DFT results

Within PET-OMat-S (machine-learned potential), YZrPt4 in F-43m is found to have a formation enthalpy of -0.94 eV/atom. TlAlPAs in P3m1 was studied in PBE+D3 (remark: doubtful: it includes the strain energy of another functional's geometry), where its formation enthalpy equals -0.12 eV/atom. Au3Ag3In2Sn in P3m1 was studied in vdW-DF-cx, where its formation enthalpy equals 0.08 eV/atom. HfVO4 in P21 was studied in PBE (remark: doubtful: it includes the strain energy of another functional's geometry), where its formation enthalpy equals -2.72 eV/atom. InGaS3 in R-3 was studied in PBE+D3(BJ), where its formation enthalpy equals -0.68 eV/atom. Within PBEsol, α-Mg3Bi2 is found to have a formation enthalpy of -0.24 eV/atom. When Mg3Bi2 (P-3m1) is measured, the formation enthalpy is -36.5 kcal/mol, or -0.317 eV/atom. Within PET-OMat-S (machine-learned potential), BaSb2 in P21/m is found to have a formation enthalpy of -0.71 eV/atom. BeMg3Hg3S7 in R3m was studied in SevenNet-0 (machine-learned potential), where its formation enthalpy equals -0.73 eV/atom. PtZnSi2 in P-3m1 was studied in LDA, where its formation enthalpy equals -0.24 eV/atom. Within SevenNet-l3i5 (machine-learned potential), Sr2HfNbO6 in I4/m is found to have a formation enthalpy of -3.04 eV/atom. Within MACE-MPA-0 (machine-learned potential), Fe2Co3Pd3 in Fmmm is found to have a formation enthalpy of 0.02 eV/atom. Within PET-OMat-S (machine-learned potential), LaSbN2Cl2 in Pmm2 (remark: doubtful: it includes the strain energy of another functional's geometry) is found to have a formation enthalpy of -0.75 eV/atom.